Calculated properties

Pca2_1 Hf₀.₅Zr₀.₅O₂(001) ferroelectric capacitor with RuAl(110) top and bottom electrodes in short circuit, 8 cation planes thick, ordered alloy, CsCl-type RuAl strained to fit the film, abrupt single-domain model, polarization counted from cubic fluorite, with 1/2 O added for each outermost cation at its top interface, polarized toward the top interface, planes counted from the interface that the polarization points away from / r2SCAN+rVV10 (remark: not checked against measurements) / mean cation Bader charge in cation plane 7 2.66 e / mean cation Bader charge in cation plane 8 2.50 e
(001)-oriented polar orthorhombic Hf₀.₅Zr₀.₅O₂ (space group Pca2_1) between short-circuited (111)-oriented copper electrodes, 8 cation planes thick, ordered alloy, fcc Cu strained to fit the film, abrupt single-domain model, polarization counted from cubic fluorite, polarized from bottom to top, with one O moved from the film's outermost layer into the electrode at the top interface, one per 79 Å², neutral cell, planes counted from the interface that the polarization points away from / r2SCAN+rVV10 (remark: not checked against measurements) / mean cation Bader charge in cation plane 7 2.66 e / mean cation Bader charge in cation plane 8 2.43 e
shorted capacitor of tetragonal (P4mm) PbTiO₃ (001) on SrO-ended SrRuO₃(001) and under Ir(001), 17 cation planes thick, ending in TiO2, cubic perovskite SrRuO3 and fcc Ir strained to fit the film, abrupt single-domain model, polarized away from the top interface, reached by spontaneous reversal from the opposite polarity, planes counted from the interface that the polarization points away from / r2SCAN+rVV10 (remark: not checked against measurements) / mean cation Bader charge in cation plane 7 2.30 e / mean cation Bader charge in cation plane 8 1.43 e / mean cation Bader charge in cation plane 9 2.30 e / mean cation Bader charge in cation plane 10 1.43 e / mean cation Bader charge in cation plane 11 2.30 e / mean cation Bader charge in cation plane 12 1.43 e
a shorted capacitor of tetragonal (P4mm) PbZr0.5Ti0.5O3 (001) between Ir-ended IrAl(001) electrodes, 16 cation planes thick, ending in (Zr,Ti)O2 below and PbO above, ordered alloy, CsCl-type IrAl strained to fit the film, abrupt single-domain model, polarized away from the top interface, planes counted from the interface that the polarization points away from / r2SCAN+rVV10 (remark: not checked against measurements; the electrode is strained by up to 5.7%) / mean cation Bader charge in cation plane 7 1.40 e / mean cation Bader charge in cation plane 8 2.47 e / mean cation Bader charge in cation plane 9 1.40 e / mean cation Bader charge in cation plane 10 2.46 e / mean cation Bader charge in cation plane 11 1.40 e / mean cation Bader charge in cation plane 12 2.47 e
(001)-oriented polar orthorhombic HfO₂ (space group Pca2_1) between short-circuited (110)-oriented tungsten electrodes, 8 cation planes thick, bcc W strained to fit the film, abrupt single-domain model, polarization counted from cubic fluorite, with 1 O removed for each outermost cation at its top interface, polarized toward the top interface, planes counted from the interface that the polarization points away from / r2SCAN+rVV10 (remark: not checked against measurements) / mean cation Bader charge in cation plane 7 2.63 e / mean cation Bader charge in cation plane 8 1.87 e
short-circuited Pd(001)/PbZr₀.₅Ti₀.₅O₃(001)/Pd(001) capacitor with a tetragonal P4mm film, 17 cation planes thick, ending in (Zr,Ti)O2, ordered alloy, fcc Pd strained to fit the film, abrupt single-domain model, planes counted from the interface that the polarization points away from / r2SCAN+rVV10 (remark: not checked against measurements) / mean cation Bader charge in cation plane 7 2.46 e / mean cation Bader charge in cation plane 8 1.40 e / mean cation Bader charge in cation plane 9 2.46 e / mean cation Bader charge in cation plane 10 1.40 e / mean cation Bader charge in cation plane 11 2.46 e / mean cation Bader charge in cation plane 12 1.40 e
short-circuited Au(001)/PbTiO₃(001)/Au(001) capacitor with a tetragonal P4mm film, PbO-terminated film, 17 cation planes, fcc Au electrodes clamped to the film lattice, abrupt monodomain model, planes counted from the interface opposite the one P points toward / r2SCAN+rVV10 (remark: not checked against measurements; the electrode is strained by up to 5.7%) / mean cation Bader charge in cation plane 7 1.43 e / mean cation Bader charge in cation plane 8 2.31 e / mean cation Bader charge in cation plane 9 1.43 e / mean cation Bader charge in cation plane 10 2.32 e / mean cation Bader charge in cation plane 11 1.43 e / mean cation Bader charge in cation plane 12 2.32 e
short-circuited Pt(111)/wurtzite Al₀.₆₇Sc₀.₃₃N(0001)/Pt(111) capacitor, 8 cation planes thick, ordered alloy with zigzag chains of the rarer cation, fcc Pt strained to fit the film, abrupt single-domain model, polarized from bottom to top, with one added N atom in the layer of cation plane 2 from the bottom, one per 55 Å², neutral cell, planes counted from the interface that the polarization points away from / r2SCAN+rVV10 (remark: not checked against measurements) / mean cation Bader charge in cation plane 7 2.23 e / mean cation Bader charge in cation plane 8 2.19 e
shorted capacitor of tetragonal (P4mm) BaTiO3 (001) between Ru(0001) electrodes, 11 cation planes thick, ending in TiO2, hcp Ru strained to fit the film, abrupt single-domain model, planes counted from the interface that the polarization points away from / r2SCAN+rVV10 (remark: not checked against measurements) / mean cation Bader charge in cation plane 7 2.29 e / mean cation Bader charge in cation plane 8 1.56 e / mean cation Bader charge in cation plane 9 2.28 e / mean cation Bader charge in cation plane 10 1.56 e / mean cation Bader charge in cation plane 11 2.06 e